Simulation summary

Within HSE06 on r2SCAN+rVV10 geometries, Mg-substituted Pbca HfO2 (antipolar orthorhombic), Mg/(all cations) = 3.12%, compensating O vacancy site fraction = 1.56% (clamped to the polar phase's (001) plane at +3% biaxial strain, in its own lowest orientation, one quasi-random Hf31MgO63 cell) (remark: not checked against measurements) is found to have an energy of the highest filled state with respect to the polar Pca2_1 film's, with the anions as the alignment reference of -0.01 eV and a conduction band edge relative to that of the polar Pca21 film, with levels aligned at the anions of 0.23 eV. monoclinic (P21/c) ZrO2 (clamped to the polar phase's (111) plane at +1% biaxial strain, in its own lowest orientation) was studied in HSE06 on r2SCAN+rVV10 geometries (remark: not checked against measurements), where its energy of the highest filled state with respect to the polar Pca2_1 film's, with the anions as the alignment reference equals -0.23 eV and its conduction band edge relative to that of the polar Pca21 film, with levels aligned at the anions equals -0.18 eV. polar orthorhombic (Pca21) ZrO2 with Ge on 6.25% of the cation sites (clamped to the polar phase's (001) plane at +2% biaxial strain, in its own lowest orientation, one quasi-random Zr30Ge2O64 cell) was studied in HSE06 on r2SCAN+rVV10 geometries (remark: not checked against measurements), where its energy of the highest filled state with respect to the polar Pca2_1 film's, with the anions as the alignment reference equals -0.02 eV and its conduction band edge relative to that of the polar Pca21 film, with levels aligned at the anions equals -0.04 eV. Within HSE06 on r2SCAN+rVV10 geometries, P21/c ZrO2 with 6.25% of the cations replaced by Gd, charge-balanced by O vacancies at 1.56% site concentration (clamped to the polar phase's (001) plane at +2% biaxial strain, in its own lowest orientation, one quasi-random Zr30Gd2O63 cell) (remark: not checked against measurements; 4f levels left out) is found to have an energy of the highest filled state with respect to the polar Pca2_1 film's, with the anions as the alignment reference of 0.07 eV and a conduction band edge relative to that of the polar Pca21 film, with levels aligned at the anions of 0.26 eV. orthorhombic Pbcn HfO2 (clamped to the polar phase's (001) plane at +1% biaxial strain, in its own lowest orientation) was studied in HSE06 on r2SCAN+rVV10 geometries (remark: not checked against measurements), where its energy of the highest filled state with respect to the polar Pca2_1 film's, with the anions as the alignment reference equals -0.23 eV and its conduction band edge relative to that of the polar Pca21 film, with levels aligned at the anions equals -0.08 eV. the tetragonal (P42/nmc) phase of HfO2 doped with Ca on 3.12% of cation sites, with 1.56% of the O sites vacant for charge compensation (clamped to the polar phase's (111) plane at -1% biaxial strain, in its own lowest orientation, one quasi-random Hf31CaO63 cell) was studied in HSE06 on r2SCAN+rVV10 geometries (remark: not checked against measurements; the tetragonal cell is distorted, and is tetragonal only on average), where its energy of the highest filled state with respect to the polar Pca2_1 film's, with the anions as the alignment reference equals 0.02 eV and its conduction band edge relative to that of the polar Pca21 film, with levels aligned at the anions equals 0.73 eV. the nonpolar orthorhombic Pbcn polymorph of HfO2 at an Ba cation fraction of 3.12% and a compensating O-vacancy site fraction of 1.56% (clamped to the polar phase's (001) plane at -1% biaxial strain, in its own lowest orientation, one quasi-random Hf31BaO63 cell) was studied in HSE06 on r2SCAN+rVV10 geometries (remark: not checked against measurements), where its energy of the highest filled state with respect to the polar Pca2_1 film's, with the anions as the alignment reference equals -0.31 eV and its conduction band edge relative to that of the polar Pca21 film, with levels aligned at the anions equals -0.30 eV. polar Pca2₁ Hf0.5Zr0.5O2 containing Y on 6.25% of cation sites together with compensating O-site vacancies on 1.56% of O sites (clamped to the polar phase's (001) plane at -2% biaxial strain, in its own lowest orientation, one quasi-random Hf15Zr15Y2O63 cell) was studied in HSE06 on r2SCAN+rVV10 geometries (remark: not checked against measurements), where its energy of the highest filled state with respect to the polar Pca2_1 film's, with the anions as the alignment reference equals -0.07 eV and its conduction band edge relative to that of the polar Pca21 film, with levels aligned at the anions equals -0.04 eV. Within HSE06 on r2SCAN+rVV10 geometries, antipolar orthorhombic (Pbca) Hf0.5Zr0.5O2 with Al on 6.25% of the cation sites and compensating vacancies on 1.56% of the O sites (clamped to the polar phase's (001) plane at -2% biaxial strain, in its own lowest orientation, one quasi-random Hf15Zr15Al2O63 cell) (remark: not checked against measurements) is found to have an energy of the highest filled state with respect to the polar Pca2_1 film's, with the anions as the alignment reference of -0.07 eV and a conduction band edge relative to that of the polar Pca21 film, with levels aligned at the anions of -0.02 eV. polar orthorhombic (Pca21) Hf0.5Zr0.5O2 with La on 6.25% of the cation sites and compensating vacancies on 1.56% of the O sites (clamped to the polar phase's (111) plane at -1% biaxial strain, in its own lowest orientation, one quasi-random Hf15Zr15La2O63 cell) was studied in HSE06 on r2SCAN+rVV10 geometries (remark: not checked against measurements), where its energy of the highest filled state with respect to the polar Pca2_1 film's, with the anions as the alignment reference equals 0.00 eV and its conduction band edge relative to that of the polar Pca21 film, with levels aligned at the anions equals 0.00 eV. Within HSE06 on r2SCAN+rVV10 geometries, non-polar orthorhombic (Pbcn) Hf0.5Zr0.5O2 (clamped to the polar phase's (001) plane at -1% biaxial strain, in its own lowest orientation, one quasi-random Hf16Zr16O64 cell) (remark: not checked against measurements) is found to have an energy of the highest filled state with respect to the polar Pca2_1 film's, with the anions as the alignment reference of -0.43 eV and a conduction band edge relative to that of the polar Pca21 film, with levels aligned at the anions of 0.14 eV. Within HSE06 on r2SCAN+rVV10 geometries, polar Pca2₁ ZrO2 containing Ca on 3.12% of cation sites together with compensating O-site vacancies on 1.56% of O sites (clamped to the polar phase's (111) plane at -1% biaxial strain, in its own lowest orientation, one quasi-random Zr31CaO63 cell) (remark: not checked against measurements) is found to have an energy of the highest filled state with respect to the polar Pca2_1 film's, with the anions as the alignment reference of 0.00 eV and a conduction band edge relative to that of the polar Pca21 film, with levels aligned at the anions of 0.00 eV.